Computed values

## ferroelectric orthorhombic HfO₂, nearest-neighbor Mg_Hf–V_O pair, charge -1, spin 1/2, on the O site with 3 Hf at a mean 2.10 Å, about C1 symmetry, nucleus: Hf with 6 O at 2.02 to 2.20 Å, with the most spin
r²SCAN on HSE06 geometries results
remark: hardly checked against measurements for such a metal; the electron may be partly the host's own; the orbital term is left out, and may be large; the isotropic part lacks core polarization
¹⁷⁷Hf isotropic hyperfine parameter a_iso: 170 MHz
axial part (A∥ − A_iso)/2 of the ¹⁷⁷Hf hyperfine tensor: 9.09 MHz